Computed values

ditungsten carbide (W$_{2}$C) in P-31m, Li diffusion by exchange with a vacancy, occupying the W lattice site, associated with a missing W atom | PBEsol on r2SCAN geometries (remark: not checked against measurements; activation energies built on it missed their lab check) | energy barrier for migration parallel to [001] 3.18 eV | upper bound on the 3D migration barrier 3.28 eV | maximum saddle-point energy of the dopant-moving jumps, with the lowest dopant–vacancy pair as zero 1.27 eV
titanium silicon carbide (Ti$_{3}$SiC$_{2}$) in P6$_{3}$/mmc, vanadium diffusion by exchange with a vacancy, occupying the Si lattice site, associated with a missing Si atom | optB86b-vdW on r2SCAN geometries (remark: not checked against measurements; activation energies built on it missed their lab check) | barrier to migration parallel to the (001) plane 0.89 eV | maximum saddle-point energy of the dopant-moving jumps, with the lowest dopant–vacancy pair as zero 0.89 eV
diffusion of the pair of substitutional Ag and a vacancy on Al sites along the Σ5 (310)[001] symmetric tilt grain boundary in CsCl-type IrAl | DFT-PBEsol (remark: not checked against measurements; a path might leave an antisite behind) | migration activation energy E$_{a}$,m parallel to [1-30] 5.15 eV | lowest-direction migration energy relative to bulk -1.67 eV | migration barrier in the easiest direction minus the bulk's, plus the segregation energy -2.19 eV
titanium trialuminide (TiAl$_{3}$) in I4/mmm, vanadium diffusion by exchange with a vacancy, from substitutional V on the Al sublattice plus an Al vacancy, the most stable pair having V on an Ti site | optB86b-vdW on r2SCAN geometries (remark: not checked against measurements; a lower, disordered structure isn't counted; an upper bound; activation energies built on it missed their lab check) | barrier to migration parallel to the (001) plane 1.17 eV | upper bound on the 3D migration barrier 1.47 eV | maximum saddle-point energy of the dopant-moving jumps, with the lowest dopant–vacancy pair as zero 0.89 eV
Ni3Si in Pm-3m, Mo migration by the vacancy mechanism, on Ni's site, paired with a vacancy of Ni | PBEsol on r2SCAN geometries (remark: not checked against measurements; an upper bound; activation energies built on it missed their lab check) | migration barrier in all three dimensions 1.07 eV | maximum saddle-point energy of the dopant-moving jumps, with the lowest dopant–vacancy pair as zero 0.64 eV
OsAl in Pm-3m, Li migration by the vacancy mechanism, on Al's site, paired with a vacancy of Al | optB86b-vdW on r2SCAN geometries (remark: not checked against measurements; a lower, disordered structure isn't counted; a lower path may be missing; activation energies built on it missed their lab check) | migration barrier in all three dimensions 3.20 eV | maximum saddle-point energy of the dopant-moving jumps, with the lowest dopant–vacancy pair as zero 3.20 eV
diffusion of the interstitial N along the coincidence interface of tetragonal MoSi2(110) with two sheets of graphene, 4:13 surface unit cell match, twist angle 13.9°, graphene strain 2.1% and 1.8% | rev-vdW-DF2 (remark: the same calculation in r2SCAN missed its lab check; an idealized interface) | migration activation energy E$_{a}$,m parallel to [-111] 1.28 eV | migration activation energy in-plane, at right angles to [-111] 1.28 eV | lowest-direction migration energy relative to bulk 0.25 eV | migration barrier in the easiest direction minus the bulk's, plus the segregation energy -3.57 eV
zirconium (Zr) in P6$_{3}$/mmc, In diffusion by exchange with a vacancy, occupying the Zr lattice site, associated with a missing Zr atom | optB86b-vdW on r2SCAN geometries (remark: not checked against measurements) | barrier to migration parallel to the (001) plane 0.76 eV | upper bound on the 3D migration barrier 0.83 eV | maximum saddle-point energy of the dopant-moving jumps, with the lowest dopant–vacancy pair as zero 0.76 eV | solute–vacancy binding energy (positive = attractive) 0.04 eV
θ-Al2O3 in C2/m, Cl migration by the interstitial mechanism, path: the lowest for long-range travel along one line, charge +1 | DFT-PBEsol (remark: not checked against measurements) | migration barrier E$_{m}$ 0.06 eV
Ta$_{5}$N$_{6}$ in P6$_{3}$/mcm, interstitial Ni diffusion | DFT (r2SCAN) (remark: not checked against measurements; the ideal crystal is unstable in this method; may be a little too low, as the path may rely on the cell's periodic images) | barrier to migration parallel to the (001) plane 3.17 eV | upper bound on the 3D migration barrier 6.73 eV | formation energy of the highest transition state for Ni migration, referenced to bulk Ni 5.74 eV
RuTi in Pm-3m, Ni diffusion by exchange with a vacancy, occupying the Ti lattice site, associated with a missing Ti atom | PBEsol on r2SCAN geometries (remark: not checked against measurements; an upper bound; activation energies built on it missed their lab check) | migration barrier in all three dimensions 2.65 eV | maximum saddle-point energy of the dopant-moving jumps, with the lowest dopant–vacancy pair as zero 2.30 eV
diffusion of the interstitial O along the (211) twin boundary in C11b MoSi2 | RPBE (remark: not checked against measurements) | migration activation energy E$_{a}$,m parallel to [1-20] 1.01 eV | migration activation energy E$_{a}$,m parallel to [21-5] 1.01 eV | lowest-direction migration energy relative to bulk 0.20 eV | migration barrier in the easiest direction minus the bulk's, plus the segregation energy -1.71 eV
purple plague (AuAl$_{2}$) in Fm-3m, Ga diffusion by exchange with a vacancy, occupying the Al lattice site, associated with a missing Al atom | PBEsol on r2SCAN geometries (remark: not checked against measurements; activation energies built on it missed their lab check) | migration barrier in all three dimensions 0.97 eV | maximum saddle-point energy of the dopant-moving jumps, with the lowest dopant–vacancy pair as zero 0.76 eV
Nb4N3 in I4/mmm, Mg migration by the interstitial mechanism | DFT (r2SCAN) (remark: not checked against measurements) | barrier to migration parallel to the (001) plane 2.31 eV | migration barrier in all three dimensions 2.96 eV | formation energy of the highest transition state for Mg migration, referenced to bulk Mg 9.12 eV
ruthenium monosilicide (RuSi) in Pm-3m, Al diffusion by exchange with a vacancy, occupying the Si lattice site, associated with a missing Si atom | PBEsol on r2SCAN geometries (remark: not checked against measurements; activation energies built on it missed their lab check) | migration barrier in all three dimensions 2.54 eV | maximum saddle-point energy of the dopant-moving jumps, with the lowest dopant–vacancy pair as zero 2.54 eV
tungsten disilicide (WSi$_{2}$) in I4/mmm, W on Si's site paired with one Si vacancy | DFT (r2SCAN) (remark: this method missed its lab check on diffusion in compounds; uses lower magnetic states in which it wasn't relaxed) | basal-plane migration energy 1.24 eV
rutile germanium dioxide, Ge-vacancy-assisted migration of Ge-site Nb, path: the lowest for long-range travel along one line, charge -3 | hybrid DFT (HSE06) (remark: not checked against measurements) | migration barrier E$_{m}$ 4.25 eV
diffusion of the interstitial H in bulk NiAl | DFT-PBEsol (remark: the same calculation in r2SCAN missed its lab check) | migration activation energy 0.56 eV
niobium disilicide (NbSi$_{2}$) in P6$_{2}$22, interstitial Ag diffusion | RPBE on r2SCAN geometries (remark: not checked against measurements) | migration barrier in all three dimensions 0.62 eV | formation energy of the highest transition state for Ag migration, referenced to bulk Ag 5.51 eV
niobium trialuminide (NbAl$_{3}$) in I4/mmm, vanadium diffusion by exchange with a vacancy, occupying the Al lattice site, associated with a missing Al atom | RPBE on r2SCAN geometries (remark: not checked against measurements; an upper bound; activation energies built on it missed their lab check) | barrier to migration parallel to the (001) plane 1.20 eV | upper bound on the 3D migration barrier 1.41 eV | maximum saddle-point energy of the dopant-moving jumps, with the lowest dopant–vacancy pair as zero 0.89 eV
vacancy-mediated diffusion of substitutional Zr paired with a vacancy on the Ru sublattice along the Σ3 (112)[1-10] symmetric tilt boundary of CsCl-type RuAl | DFT-PBEsol (remark: not checked against measurements; a path might leave an antisite behind) | migration activation energy E$_{a}$,m parallel to [1-10] 2.77 eV | migration activation energy E$_{a}$,m parallel to [11-1] 3.96 eV | lowest-direction migration energy relative to bulk 0.23 eV | migration barrier in the easiest direction minus the bulk's, plus the segregation energy -0.98 eV
tungsten mononitride (WN) in Pm-3m, interstitial vanadium diffusion | optB86b-vdW on r2SCAN geometries (remark: not checked against measurements; a lower path may be missing) | migration barrier in all three dimensions 6.55 eV | formation energy of the highest transition state for V migration, referenced to bulk V 4.89 eV
Ni$_{2}$Al$_{3}$ in P-3m1, Ag diffusion by exchange with a vacancy, occupying the Ni lattice site, associated with a missing Ni atom | RPBE on r2SCAN geometries (remark: not checked against measurements; the whole cell distorts, so it may depend on the cell's size; an upper bound; activation energies built on it missed their lab check) | energy barrier for migration parallel to [001] 2.52 eV | upper bound on the 3D migration barrier 2.65 eV | maximum saddle-point energy of the dopant-moving jumps, with the lowest dopant–vacancy pair as zero 1.96 eV
zirconium diboride (ZrB$_{2}$) in P6/mmm, La diffusion by exchange with a vacancy, occupying the Zr lattice site, associated with a missing Zr atom | RPBE on r2SCAN geometries (remark: not checked against measurements; activation energies built on it missed their lab check) | barrier to migration parallel to the (001) plane 5.65 eV | upper bound on the 3D migration barrier 8.69 eV | maximum saddle-point energy of the dopant-moving jumps, with the lowest dopant–vacancy pair as zero 3.19 eV